At the r2SCAN level, the (110) surface of Fe3MnPtNi in P4mm (5.4 Å film) (remark: doubtful: it includes the strain energy of another functional's geometry) shows an E_surf of 1.85 J/m².
According to HSE06@PBE, ordered Ge0.5Si0.5O2(1 0 0) in Pmn2_1 (thickness t = 7.0 Å) has an ionisation energy of 8.34 eV.
At the rev-vdW-DF2 level, an Al-on-Ga substitution in GaBAs2 in R3m (1/7 substitution) (remark: doubtful: the cell isn't fully relaxed) shows a theoretical energy gap between occupied and unoccupied states of 0.194 eV.
At the PBEsol level, a (100) film of K2Au3 (about 7 Å thick, with Ni for the outermost Au) shows a workfunction of 2.83 eV.
At the PET-OMat-S (machine-learned potential) level, BaCuCoAs2 in I-4m2 shows a compression modulus of 58 GPa.
According to vdW-DF-cx, CoPt2NiAl4 in Amm2 (+1.5% biaxial strain in the (001) plane, indexed on the ordered cell) has a mean density of states in a window of roughly ±0.4 eV centred on EF of 0.485 states/eV per atom.
According to r2SCAN, a neutral missing Cd atom (site 2 of 4) in Cd3HgZnSe5 in Cm (supercell size: 40 atoms) has an average outward displacement of the defect's nearest neighbors of -0.241 Å and a maximum displacement of a host atom from its unrelaxed position of 0.314 Å.
At the PBEsol level, NaSc2AgO4(0 1 0) in C2/m (thickness t = 4.8 Å) shows a conduction band minimum below the vacuum level of 2.29 eV.
At the r2SCAN level, N substituting for O (6-fold site) in Sr2ZrSnO6 in I4/m (16.7% N) (remark: doubtful) shows a maximum atom-resolved spin moment of 0.561 Bohr magnetons.
According to PBEsol, the (110) surface of Na3Bi in Fm-3m (8.1 Å film) has an E_surf of 0.41 J/m².
According to optB88-vdW, ordered In0.5Al0.5Sb(11-20) in P3m1 (thickness t = 8.9 Å) has an ionisation energy of 4.97 eV.
At the PBE level, BaSrHf2O6 in Cmmm shows a cell volume per atom of 14.4 Å3/atom.